- polar dissociation of an isolated SnOI molecule to SnO⁺ and I⁻ by electron impact: PBE0-D3(BJ)//ωB97X-D3(BJ) (remark: not checked against measurements) reaction threshold energy from thermochemistry at 0 K 7.46 eV